Calculated properties

crystal	space group	system	theory	remark	result
amorphous In-Ga-Zn oxide (In:Ga:Zn = 2:1:3)	-	O atom (bonded to 2 In and 2 Zn; 2.67 Å from the defect) at interstitial H (charge +1; as a hydroxyl; nearest metals Zn at 2.4 Å, Zn at 2.4 Å, In at 2.5 Å, In at 2.6 Å and In at 2.7 Å)	LAK on r2SCAN geometries	such values missed their lab check; a learned potential made the glass	¹⁷O QCC (C_Q) 2.16 MHz
MgO	Fm-3m	interstitial O, net spin 1 μB at charge -1 and 0 μB at charge -2	hybrid DFT (HSE06)	one charge is never the lowest (negative U); one vibration describes it poorly; such values missed their lab check	Huang-Rhys parameter for charge state -1, from the relaxed geometry of charge state -2 55; effective phonon frequency ħΩ for charge state -1 in the -1/-2 configuration coordinate diagram 39 meV; Huang-Rhys parameter for charge state -2, from the relaxed geometry of charge state -1 53; effective phonon frequency ħΩ for charge state -2 in the -1/-2 configuration coordinate diagram 48 meV
substrate-free ZrO2 film 6 cation layers thick, cut parallel to the (001) plane of the tetragonal P42/nmc crystal	-	indexed on a 3.6 × 3.6 × 5.2 Å cell, with 1 × (O replaced by 2 Cl) on each face per 26 Å² cell	r2SCAN+rVV10	not checked against measurements; the bare film is only metastable; it may have no barrier to the lower form; only metastable	energy of the exchange reaction between the bare film and HCl, evolving H2O, per O replaced by 2 Cl (negative if exothermic) -0.510 eV; shift in bulk-based ionization potential from the bare-slab value (averaged over both surfaces) 1.30 eV
oxygen vacancy (V_O) in amorphous indium silicon zinc oxide with In:Si:Zn = 3:1:2	-	mean over 6 sites with 3 In + 1 Zn around the O site, Fermi level at the conduction band minimum, against ½O2	hybrid DFT (HSE06)	a learned potential made the glass; not checked against measurements	formation energy at charge +2 2.75 eV
amorphous Ga-Zn oxide (Ga:Zn = 2:1)	-	O atom (neighbours Ga at 1.80 Å (which has 4 O), Zn at 1.90 Å (4 O), Zn at 1.97 Å (5 O)), defect-free, quenched sample 7, 1 eV broadening, energy scale calibrated to ZnO's measured peak	r2SCAN with half a core hole	such values missed their lab check; a learned potential made the glass	O K-edge onset energy (σ = 0.25 Mb) 532.21 eV; centroid energy of the O K-edge absorption spectrum between 528 and 548 eV 539.53 eV; energy position of peak 1 of 2 in the O K-edge X-ray absorption near-edge structure 534.0 eV; O K-edge photoabsorption peak location (no. 2 of 2) 537.0 eV
interstitially incorporated H in amorphous In–Ga–Sn–Zn–O (atomic ratio In:Ga:Sn:Zn = 2:1:1:2)	-	145-atom sample no. 3, Fermi level at the conduction band minimum, against ½H2	hybrid DFT (HSE06)	a learned potential made the glass; not checked against measurements	formation energy of the most favorable site in the +1 charge state -0.97 eV; E_form at the most stable site (q = -1, hydride only for q = -1) 0.53 eV
gas-phase addition of Si2H6 to MoOCl3 to form Mo(SiH3O)(SiH3)Cl3	-	-	transition-state theory with Eckart tunneling on PBE0-D3(BJ)//ωB97X-D3(BJ) (ωB97X-V for some structures)	not checked against measurements; may be far slower at low pressure	log₁₀[k∞(100 °C)/(cm³ molec⁻¹ s⁻¹)] -25.4; log₁₀[k∞(200 °C)/(cm³ molec⁻¹ s⁻¹)] -23.3; log₁₀[k∞(300 °C)/(cm³ molec⁻¹ s⁻¹)] -21.8; log₁₀[k∞(400 °C)/(cm³ molec⁻¹ s⁻¹)] -20.8
wurtzite AlN	-	complex of a Ge-for-Al substitution and H in an interstitial position, charge 0, Cs symmetry, local vibrational mode: the 2nd highest of 3	RPBE at r2SCAN's lattice	-	vibrational frequency in the harmonic approximation 1569 cm^-1